Simulation summary

crystal  space group  case  method  remark  isotropic component of the ⁹¹Zr hyperfine tensor [MHz]
monoclinic ZrO2  No. 14  Ge substitutional on Zr adjacent to a Sr substitutional on Zr (Ge(Zr)–Sr(Zr)), charge -1, spin 1/2, about C1 symmetry, nucleus: Zr with 7 O at 2.00 to 2.36 Å, 2.15 Å from the atom with the most spin  r2SCAN on HSE06 geometries  this charge is never the stable one; the isotropic part is numerically unsure by about 3 MHz; the isotropic part lacks core polarization; in a test radical the isotropic part was over 25% off the all-electron value  11.2